Computed values

CaZrPbO5 (space group P-1, #2) by DFT-r2SCAN => volume 14.2 A^3/atom
TiNbGaC (space group P-6m2) by DFT-r2SCAN => volume 13.9 A^3/atom